DFT results

compound; case; method; remark; metastable charge-state transition level (−3/−4) referenced to the VBM [eV]; metastable charge-state transition level (−3/−4) under the CBM [eV]
m-hafnium(IV) oxide; O–Sn defect pair (O_i–Sn_Hf); HSE06; the host may rearrange around Sn_Hf–O_i(-4); 4.28; 1.41